DFT results

| formula | space group | case | theory | remark | result |
|---|---|---|---|---|---|
| α-Al2O3 | R-3c, #167 | complex of a Zn-for-Al substitution and a H interstitial defect, charge -1, spin 1/2, about C3 symmetry, nucleus: O with 4 Al at 1.82 to 2.03 Å, 4.27 Å from the atom with the most spin, mean of 3 alike | PBEsol on HSE06 geometries | this charge is never the stable one | isotropic ¹⁷O hyperfine constant A_iso -2.94 MHz; uniaxial hyperfine constant b of the oxygen-17 nucleus (A∥ = a + 2b) -0.55 MHz; ¹⁷O quadrupole coupling constant 2.07 MHz; N↑ − N↓ in the atom's Voronoi cell 0.003 electrons |
| ordered Hf0.5Zr0.5O2 | Pc, #7 | complex of a Ga-for-Hf substitution and a La-for-Hf substitution, polar orthorhombic phase, Hf and Zr in alternate (001) planes, charge -1, spin 1/2, about C1 symmetry, nucleus: O with 1 Ga at 1.93 Å, 1 O at 2.09 Å, 1 Zr at 2.13 Å and 1 La at 2.44 Å, 2.09 Å from the atom with the most spin | PBEsol on HSE06 geometries | this charge is never the stable one | isotropic ¹⁷O hyperfine constant A_iso -51.6 MHz; uniaxial hyperfine constant b of the oxygen-17 nucleus (A∥ = a + 2b) -63.1 MHz; N↑ − N↓ in the atom's Voronoi cell 0.404 electrons |
| ferroelectric orthorhombic HfO2 | - | complex of a F-for-O substitution and a La-for-Hf substitution, charge +1, spin 1/2, on the O site with 3 Hf at a mean 2.10 Å, about C1 symmetry, nucleus: O with 1 O at 2.07 Å, 2 Hf at 2.09 to 2.10 Å and 1 La at 2.31 Å, with the most spin | r2SCAN on HSE06 geometries | a lower, rearranged state exists; the electron may be partly the host's own; in a test radical the isotropic part was over 25% off the all-electron value | isotropic ¹⁷O hyperfine constant A_iso -82.1 MHz; uniaxial hyperfine constant b of the oxygen-17 nucleus (A∥ = a + 2b) -80.2 MHz |
| monoclinic ZrO2 | P21/c | N on O's site next to N on O's site, charge +2, spin 1, on the O site with 3 Zr at a mean 2.09 Å and the O site with 3 Zr at a mean 2.09 Å, about C1 symmetry, nucleus: O with 3 Zr at 2.07 to 2.12 Å, 2.67 Å from the atom with the most spin | HSE06 | the ground state is unsure | isotropic ¹⁷O hyperfine constant A_iso -4.00 MHz; uniaxial hyperfine constant b of the oxygen-17 nucleus (A∥ = a + 2b) -1.98 MHz; ¹⁷O quadrupole coupling constant -0.94 MHz; electric field gradient asymmetry parameter 0.20; N↑ − N↓ in the atom's Voronoi cell 0.022 electrons; integrated s spin density inside the atomic PAW sphere 0.001 electrons |
| monoclinic Ga2O3 | - | Pt-for-Ga substitution, charge 0, spin 1/2, on the Ga site with 6 O at a mean 2.00 Å, about C1 symmetry, nucleus: O with 3 Ga at 1.84 to 2.01 Å and 1 Pt at 2.29 Å, 2.29 Å from the atom with the most spin | HSE06 | - | isotropic ¹⁷O hyperfine constant A_iso -97.5 MHz; uniaxial hyperfine constant b of the oxygen-17 nucleus (A∥ = a + 2b) -21.6 MHz; ¹⁷O quadrupole coupling constant -2.52 MHz; electric field gradient asymmetry parameter 0.58; N↑ − N↓ in the atom's Voronoi cell 0.133 electrons; integrated s spin density inside the atomic PAW sphere 0.011 electrons |
| alpha-quartz SiO2 | - | complex of an As-for-Si substitution and a Zr-for-Si substitution, charge 0, spin 1/2, about C1 symmetry, nucleus: O with 1 Si at 1.63 Å and 1 As at 1.75 Å, 1.75 Å from the atom with the most spin | HSE06 | this charge is never the stable one | isotropic ¹⁷O hyperfine constant A_iso -38.4 MHz; uniaxial hyperfine constant b of the oxygen-17 nucleus (A∥ = a + 2b) -9.71 MHz; ¹⁷O quadrupole coupling constant -7.39 MHz; electric field gradient asymmetry parameter 0.36; N↑ − N↓ in the atom's Voronoi cell 0.054 electrons; integrated s spin density inside the atomic PAW sphere 0.005 electrons |